First-principles data

[transition-state theory on ωB97M-V//r2SCAN+rVV10] a-HfO₂ (F coverage: 6.7 nm⁻²), tricarbonyl(trimethylenemethane)ruthenium adsorbed on a full inhibitor layer of butanethiol (bound by BuSH + F* → C4H9S* + HF; 4.2 per nm²), in-plane cell area 1.19 nm² (remark: not checked against measurements; one patch of a glass that a learned potential made; the slab has a lower form; with estimated vibrations): Arrhenius activation energy of molecular desorption (250 °C) = 0.65 eV, log10 of the rate constant of molecular desorption in s⁻¹ (150 °C) = 9.8, log10 of the rate constant of molecular desorption in s⁻¹ (250 °C) = 11.3, log10 of the rate constant of molecular desorption in s⁻¹ (350 °C) = 12.3
[HSE06-D3(BJ)//r2SCAN+rVV10] amorphous Si3N4 with 4.3 NH2 and 4.3 NH per nm², carrying the product of Mo(MeCp)(CO)2(NO) → Mo(MeCp)(CO)(NO)* + CO, H2 adsorbed, in-plane cell area 1.16 nm² (remark: not checked against measurements; one patch of a glass that a learned potential made; the reference surface relaxed to a lower form; the slab has a lower form): molecular adsorption energy (negative if bound) = -0.11 eV
[transition-state theory on optB88-vdW//r2SCAN+rVV10] bare TiN(100) slab, reaction [C4H9S]* + WF6 → F* + [C4H9S]WF5 at a full inhibitor layer of butanethiol (bound by BuSH → C4H9S* + ½ H2; 5.6 per nm²), less one molecule per cell,, surface cell area 1.78 nm², p = 10 Pa (remark: not checked against measurements; from a constrained structure, not a true saddle; other bonds change too; the reference layer relaxed to a lower form; the top may be a constrained point on the way into the layer; with estimated vibrations): log10 of the net rate per site in s⁻¹, ignoring competing reactions (250 °C) = -2.0, log10 of the net rate per site in s⁻¹, ignoring competing reactions (400 °C) = -1.7, log10 of the net rate per site in s⁻¹, ignoring competing reactions (550 °C) = -1.5
[HSE06-D3(BJ)//r2SCAN+rVV10] Cl-passivated Si(100)-2×1 with each dimer atom bonded to one Cl, reaction Cl* + Hf(NEtMe)4 → NEtMe* + HfCl(NEtMe)3 (Hf(NEtMe)4 = tetrakis(ethylmethylamido)hafnium), in-plane cell area 1.18 nm² (remark: not checked against measurements; the gaseous product is hardly bound there): reaction energy (from the separated reactants to the adsorbed products) = 0.16 eV
[optB88-vdW//r2SCAN+rVV10] clean (0001) facet of Ru, reaction Ru(acac)3 → Ru(acac)2* + acac* (Ru(acac)3 = tris(acetylacetonato)ruthenium) at a full inhibitor layer of butanethiol (bound by BuSH → C4H9S* + ½ H2; 5.7 per nm²), in-plane cell area 1.57 nm² (remark: not checked against measurements; a surface atom is drawn up, over an unknown barrier; from a constrained structure, not a true saddle): transition-state energy (relative to the separated reactants) = 5.73 eV, activation barrier (from the adsorbed state) = 6.77 eV, shift of the transition-state energy by the inhibitor (inhibited less uninhibited surface, each at its best site) = 8.64 eV
[r2SCAN+rVV10] amorphous SiO₂ with a methylated surface, used as a model of SiOCH, having 2.8 Si-CH₃ and 1.4 OH per square nanometer, reaction C3H9Si* + HNMe2 → C5H15NSi + H* (HNMe2 = dimethylamine) at a full inhibitor layer of (dimethylamino)trimethylsilane (bound by SiMe3(NMe2) + H* → SiC3H9* + C2H7N; 0.7 per nm²), in-plane cell area 1.45 nm² (remark: one patch of a glass that a learned potential made; the slab may have a lower form): length of the new H-O bond in the product = 0.96 Å
[transition-state theory on rev-vdW-DF2//r2SCAN+rVV10] clean (111) facet of Cu, reaction [C5H4N]* + Ru(PhEt)(Et-chd) → [C5H4N]Ru(PhEt)* + Et-chd (Ru(PhEt)(Et-chd) = (1-ethyl-1,4-cyclohexadiene)(ethylbenzene)ruthenium) at a full inhibitor layer of pyridine (bound by pyridine → C5H4N* + ½ H2; 4.7 per nm²), less one molecule per cell,, surface cell area 1.48 nm², p = 10 Pa (remark: not checked against measurements; from a constrained structure, not a true saddle; with estimated vibrations): Arrhenius activation energy of the reaction from the adsorbed state (250 °C) = 2.81 eV, log10 of the rate constant of the reaction from the adsorbed state in s⁻¹ (250 °C) = -11.2, log10 of the reaction probability per collision (250 °C) = -23.7
[rev-vdW-DF2//r2SCAN+rVV10] clean (110) facet of W, reaction MoO2Br2 → MoO2Br* + Br* at a full inhibitor layer of (dimethylamino)trimethylsilane (bound by SiMe3(NMe2) → SiC5H14N* + ½ H2; 2.0 per nm²), in-plane cell area 1.48 nm² (remark: not checked against measurements): reaction energy (from the separated reactants to the adsorbed products) = -3.69 eV
[transition-state theory on rev-vdW-DF2//r2SCAN+rVV10] clean (110) facet of Mo, reaction MoO2Cl2 → MoO2Cl* + Cl* at a full inhibitor layer of CF3C2H4SH (bound by CF3C2H4SH → C3H4SF3* + ½ H2; 5.9 per nm²), surface cell area 1.54 nm², p = 10 Pa (remark: not checked against measurements; from a constrained structure, not a true saddle; its electronic state is in doubt; the inhibitors move aside, over an unknown barrier; the rate leaves out the wait in a deeper state, so may be far too fast; the top may be a constrained point on the way into the layer; with estimated vibrations): Arrhenius activation energy of the reaction from the adsorbed state (400 °C) = 3.48 eV, log10 of the rate constant of the reaction from the adsorbed state in s⁻¹ (400 °C) = -13.9
[HSE06-D3(BJ)//r2SCAN+rVV10] hydroxylated h-La₂O₃(0001) with 10.0 OH nm⁻², reaction O-H* + MoF6 → O-MoF5* + HF (with that O pulled off the surface in the product's settled form), in-plane cell area 1.20 nm² (remark: r2SCAN+rVV10 missed its lab check on barriers; a higher saddle may lie on the way; an unconfirmed saddle; the slab has a lower form; the surface has many forms, and lower ones may exist): transition-state energy (relative to the separated reactants) = -1.73 eV